Simulation summary

Calculations on the gas-phase dissociation EtCpH → C7H9 (SMILES C[CH]C1=CC=CC1) + H (parent molecule: 1-ethylcyclopentadiene) with ωB97M-V//ωB97X-D3(BJ) (remark: not checked against measurements) yield a bond dissociation energy (BDE) at 0 K of 3.34 eV.